Antimony substituting for silicon in TiTa₂Si₂ in P4/mbm (1 in every 12 substituted) was studied in DFT-PBEsol, where its substitution energy equals 2.7 eV.
Zinc substituting for silver (next to 5 Ag and 7 Pt) in Pt₇Ag₅ in P2/m (1 in every 10 substituted) was studied in DFT-PBEsol, where its substitution energy equals -1.0 eV.
Zinc substituting for copper in SrCu₂O₂ in I4₁/amd (1 in every 12 substituted) was studied in r2SCAN+SOC (remark: doubtful: it includes the strain energy of another functional's geometry), where its substitution energy equals 0.7 eV.
Lutetium substituting for indium in Pd₃In in Pm3̄m (1 in every 8 substituted) was studied in DFT-HSE06, where its substitution energy equals -1.9 eV.
Germanium substituting for aluminum (4-fold site) in dicalcium aluminate in Ima2 (1 in every 8 substituted) was studied in DFT-r2SCAN, where its substitution energy equals 5.4 eV.
Within SevenNet-0 (machine-learned potential), iron substituting for copper in Mg₂Cu₃Ge in P6₃/mmc (1 in every 18 substituted) is found to have a substitution energy of 0.5 eV.
Within DFT-HSE06, lithium substituting for copper in Ba₂CuZnO₄ in P4/mmm (1 in every 4 substituted) is found to have a substitution energy of -2.4 eV.
Within DFT-r2SCAN, chlorine substituting for bromine in KIBr₂ in R3̄m (1 in every 14 substituted) is found to have a substitution energy of -0.2 eV.
N substituting for O in SrZnO2 in P3121 (1 in 18) was studied in vdW-DF2 (remark: doubtful: it includes the strain energy of another functional's geometry), where its substitution energy equals 5.1 eV.
Nickel substituting for cobalt in SrCo₂C₂ in I4/mmm (1 in every 10 substituted) was studied in AM05 (remark: doubtful: it includes the strain energy of another functional's geometry), where its substitution energy equals 0.6 eV.
Ir substituting for In in Nb3In in Pm-3n (1 in 8) was studied in r2SCAN+SOC (remark: doubtful), where its substitution energy equals -1.8 eV.
Aluminum substituting for indium in ordered In₀.₅Ga₀.₅Sb in I4̄2d (1 in every 8 substituted) was studied in r2SCAN+rVV10, where its substitution energy equals 0.0 eV.
Within DFT (LDA), Ca substituting for Ba (site 1 of 2) in Ba3W2O9 in R-3m (1 in 12) (remark: doubtful: it includes the strain energy of another functional's geometry) is found to have a substitution energy of 0.6 eV.
Within DFT (LDA), silicon substituting for antimony (8-fold site) in RbSb in P2₁/c (1 in every 16 substituted) (remark: doubtful: it includes the strain energy of another functional's geometry) is found to have a substitution energy of 1.5 eV.
Lu substituting for Nb in Nb4O5 in P42/nmc (1 in 16) was studied in r2SCAN+SOC (remark: doubtful: it includes the strain energy of another functional's geometry), where its substitution energy equals -1.4 eV.
Indium substituting for lead (site 1 of 2) in Pb₃S₂Te in C2/c (1 in every 18 substituted) was studied in DFT-r2SCAN (remark: doubtful), where its substitution energy equals 0.4 eV.